Calculated properties

- CsCrBrCl2 (P4/mbm): r²SCAN+U+rVV10 fit to orders magnon band width W_mag (fit to spin configurations) 82 meV, Curie-Weiss temperature from energy mapping 319 K, spin stiffness D (fit to magnetic orderings) 175 meV Å²